First-principles data

At the RPBE level, bcc Mo Σ5 (310)[001] symmetrical tilt grain boundary with Li impurity (one solute atom per 0.78 nm²) (remark: the same calculation in r2SCAN missed its lab check) shows an energy change on moving the solute from a substitutional site in bulk Mo to the most stable segregation site of -0.26 eV.